Computed values

1. Hf3Zr2C4N [R3m]: vdW-DF N(E) within ~0.2 eV of E_F 0.157 states/eV per atom
2. AlInO3 [Cm]: PBEsol calculated minimum vertical band gap 2.166 eV
3. C2GeInRe6 [P4/mmm]: PBEsol ρ 16.15 g/cm^3, average nearest-neighbor distance 2.206 angstrom, a-axis lattice constant 4.087 angstrom, cell parameter along the c axis 8.178 angstrom, average nearest-neighbor distance at the 12-coordinate In site 2.931 angstrom
4. BInN2 [Amm2]: HSE06@PBE calculated minimum vertical band gap 1.610 eV
5. GeNiPd5Si2 [Amm2]: PET-OMat-S (machine-learned potential) V/N 14.3 Å³ per atom
6. C5HfW4 [P-6m2]: MACE-MPA-0 (machine-learned potential) minimum optical phonon frequency ω_min at the Γ point (imaginary modes negative) 69.12 cm-1
7. AsFeO3 [R3m]: revPBE (remark: not the ground state) net magnetization 0.98 Bohr magnetons per atom
8. Li2TaNbO6 [C2], -1.5% biaxial strain in the (001) plane: SevenNet-0 (machine-learned potential) strain energy per atom 3.732 meV atom⁻¹, average in-plane stress (tensile positive) -3.253 GPa